Simulation summary

Calculations on orthorhombic TiSi3O8 (space group Pmmm) with HSE06 yield a calculated band gap Eg of 2.73 eV.
With M11, we obtain for rhombohedral Ca2SbI (space group R-3m) (in the Pb2SbI lattice) a calculated band gap Eg of 6.07 eV.
With LMBJ, we obtain for hexagonal RbBeP (space group P6_3/mmc) (in the KBeP lattice) a calculated band gap Eg of 2.07 eV.
With r2SCAN50, we obtain for monoclinic W2SnS3Se3 (space group Cm) (under biaxial strain of +0.8% in the (001) plane) a calculated band gap Eg of 2.52 eV.